Task: estimate the HSE result for ZrPd7As2 (I4/mmm).
Answer: calculated band gap 0.00 eV

Q: What does BEEF-vdW give for Y3ZnAl2 (P4/mmm, tetragonal)?
A: The density of states within about 0.4 eV of the Fermi level is 0.594 states/eV per atom.

Task: estimate the LDA result for Hg_Cu in 3R-YCuO2 (substitution level 1/7) (remark: doubtful: it includes the strain energy of another functional's geometry).
Answer: substitution energy 1.64 eV

Task: estimate the mBEEF result for the (110) surface of BiAsSe (Pnma) (3.5 Å film).
Answer: calculated smallest direct gap 0.665 eV